Simulation summary

CaIrO$_{3}$ (calcium iridate), film, in (001) orientation,, ≈10 Å thick, O → S substitution at the outermost O sites
functional: r2SCAN
density of states within about 0.2 eV of the Fermi level: 0.268 states/eV per atom
spin polarisation near the Fermi level: -34.93 %
largest spin moment on one atom: 0.546 μB